Calculated properties

crystal & symmetry & method & result \\
\hline
potassium iridium antimonide (KIrSb) & P4/nmm & r2SCAN+rVV10 & theoretical band gap E$_{g}$ 0.0 eV \\
rhodium ruthenium oxide (Rh$_{3}$RuO$_{6}$) & R3 & r²SCAN & mass density 7.92 g/cm³; formation energy ΔE$_{cp}$ relative to the most competing phases 76 meV per atom; cohesive energy 4.85 eV/atom \\